Computed values

compound & symmetry & system & measured & functional & remark & result \\
\hline
PbSnTe2 & R-3m, rhombohedral & - & - & r2SCAN+rVV10 & - & mean atomic volume 33 Å³ per atom \\
LiGaSi2As4 & I-42m & (211) surface & - & r²SCAN & may be polar & γ_surf 0.7 J/m² \\
Cs2CuVTe3S & P-1 & - & - & r²SCAN & - & lattice thermal conductivity along the most conductive direction at room temperature (BTE, r2SCAN) 0.40 W m⁻¹ K⁻¹ \\
NaLaRh2O6(010) surface & Pmn21, orthorhombic & - & - & r²SCAN & - & γ_surf 1.2 J/m² \\
Sc8Hf3TaN12 & C2/m & - & - & r²SCAN & - & net spin moment 0.0 Bohr magnetons per atom \\
GaSiTe & R-3m, rhombohedral & - & - & HSE06 & - & theoretical band gap E_g 1.1 eV \\
Sc2In8O11 & I4/m & - & - & r²SCAN & - & bulk modulus B 96 GPa \\
GeRuTe & Pmn21, orthorhombic & - & - & HSE06 & - & theoretical smallest direct gap 1.05 eV \\
ZnIr2Se4 & Fd-3m, cubic & - & - & r2SCAN+rVV10 & - & theoretical band gap E_g 0.9 eV \\
PbHfO3 & R3c & - & - & DD-RSH-CAM with spin-orbit coupling & - & theoretical minimum direct energy gap less the fundamental gap with the dielectric-dependent range-separated hybrid DD-RSH-CAM 0.00 eV \\
Ag3SnGe3SiP6 & Fmm2, orthorhombic & gap: HSE06, wavelength: 365, period: 100, width: 27, height: 150 & - & r2SCAN with the gap of HSE06, with independent particles & - & refractive index n of the film at 365 nm 4.06; 365 nm k value of the film 2.47 \\
Na4GaAlTa2O10 & Cc, monoclinic & - & - & HSE06 & - & theoretical smallest direct gap 4.29 eV \\
SnS & P41212 & - & SnS (Pnma): formation enthalpy -24 kcal/mol (298 K) & r2SCAN+rVV10 & - & E_form -0.5 eV/atom \\
SnTe2 & P-3m1 & - & - & r2SCAN+rVV10 & - & Drude plasma frequency for E ∥ a 2.02 eV; b-axis plasma energy ħω_p 2.02 eV; plasma frequency ω_p along c 2.48 eV; max. eigenvalue of the ω_p tensor 2.48 eV \\
triclinic WO3 & - & - & formation enthalpy -843 kJ/mol (triclinic) & r²SCAN & - & E_form -2.3 eV/atom \\
Ga3Mo4Se11 & P321, trigonal & - & - & MPB, on r2SCAN with the gap of HSE06 & - & minimum pitch between two waveguides at 1550 nm 1090 nm \\
BaCu2Zn9(112) surface & I41/amd, tetragonal & - & - & r²SCAN & - & γ_surf 1.1 J/m² \\
Li3CrF6 & P21/c & - & - & r2SCAN+U & - & mean atomic volume 10 Å³ per atom \\
BaSr2GaO4F & I4/mcm & - & - & r²SCAN & - & net spin moment 0.0 Bohr magnetons per atom \\
YGaC & C2/m & no spin & - & vdW-DF-cx & - & mean atomic volume 16 Å³ per atom \\
Li2O & P42/mnm, tetragonal & - & Li2O (CaF2 type, Fm-3m): density 2.013 g/cm³; Li2O (Fm-3m): cohesive energy 4.01 eV per atom (heats of formation) & r²SCAN & - & ρ 1.77 g/cc; E_hull (compound itself excluded from the hull) 73 meV per atom; atomisation energy per atom 3.91 eV/atom \\
Co3NiSi4 & R3 & - & - & r²SCAN & - & E_form -0.5 eV/atom \\
Mn3Al5 & I4/mmm, tetragonal & - & - & r²SCAN & - & mean atomic volume 14 Å³ per atom \\
LiNbTcN3 & Pnma & no spin & - & r²SCAN & - & ρ 6.78 g/cc; atomisation energy per atom 5.56 eV/atom; total DOS at the Fermi energy 0.137 per eV per atom \\
TeS2 & R-3m & - & - & r2SCAN+rVV10 & - & ρ 4.25 g/cc; E_hull (compound itself excluded from the hull) 89 meV per atom; atomisation energy per atom 2.80 eV/atom \\
Ti7NbN8 & R-3m, rhombohedral & - & - & r²SCAN & - & ρ 5.83 g/cc; E_hull (compound itself excluded from the hull) 2 meV per atom; atomisation energy per atom 6.70 eV/atom; total DOS at the Fermi energy 0.39 per eV per atom \\
Sb3AsO6(20-25) surface & R-3m, rhombohedral & - & - & r2SCAN+rVV10 & - & γ_surf 0.2 J/m² \\
Zr2Co2SnTe & I-42d, tetragonal & - & - & HSE06 & - & theoretical smallest direct gap 1.45 eV \\
CaAl2C2 & P-3m1, trigonal & - & - & r2SCAN's bands and phonons, by Fröhlich's formula & - & Fröhlich α (electron or hole, whichever is larger) with r2SCAN phonons 0.8 \\
MgGa2GeN4 & Cmc21, orthorhombic & temperature: 300 & - & r2SCAN+rVV10 & - & lattice thermal conductivity along the most conductive direction at room temperature (BTE, r2SCAN) 99.73 W m⁻¹ K⁻¹; κ_L (avg., isotopically pure, 300 K, r2SCAN-BTE) 95.90 W m⁻¹ K⁻¹; Γ_4ph/Γ_total of heat-carrying phonons at room temperature (r2SCAN, BTE) 2.5 %; phonon MFP at 50% of cumulative κ_L at room temperature from the Boltzmann transport equation with r2SCAN 474.0 nm; κ_ph,a (300 K, r2SCAN BTE) 82.88 W m⁻¹ K⁻¹; lattice thermal cond. κ_latt ∥ b (T = 300 K, r2SCAN, Boltzmann eq.) 83.23 W m⁻¹ K⁻¹ \\
Ni2Cu3Be4Ga & P4/mmm & - & - & r²SCAN & - & E_form -0.2 eV/atom \\
BaO & P63/mmc & wavelength: 248, thickness: 2000, diameter: 80, bias: 5, gap: HSE06, bands: semilocal & - & a photodiode's simulation (drift-diffusion, with HSE06's gap and AMSET on r2SCAN's bands) & - & photodetector bandwidth 3.01 GHz; photodiode quantum efficiency (QE) at 248 nm 100 %; product of 3 dB bandwidth and QE 3.01 GHz; saturation photocurrent density 422.0 A/cm² \\